First-principles data

Q: What does rev-vdW-DF2 give for a bilayer of MoSiGeN4 (N-Si-N-Mo-N-Ge-N from the bottom) on MoSiGeN4 (N-Ge-N-Mo-N-Si-N from the bottom) in AbBcBbA AbBcBbA stacking (sites lettered from the bottom, anions in capitals) (remark: not checked against measurements)?
A: The relative stacking energy (reference: AbBcBbA BcCaCcB) is 63.20 meV per unit cell and the interlayer spacing d (between the facing atomic planes) is 3.514 Å.

Q: What does r²SCAN+rVV10 give for a parallel bilayer of WGe2N4 with its upper layer shifted 1/6 of the cell's long diagonal from AbBcBbA AbBcBbA stacking (sites lettered from the bottom, anions in capitals, AbBcBbA BcCaCcB is at 1/3) (remark: not checked against measurements)?
A: The relative stacking energy (reference: AbBcBbA BcCaCcB) is 50.90 meV per unit cell, the interlayer spacing d (between the facing atomic planes) is 3.143 Å and the dipole potential step (upper vacuum relative to lower vacuum) is 24.6 mV.